At the PET-OMAD-S (machine-learned potential) level, HfTaC2 [P4/mmm] shows an incompressibility of 268 GPa.
According to PET-OMat-S (machine-learned potential), ordered Ge0.5Si0.5S2 [I-4, No. 82] has an incompressibility of 22 GPa.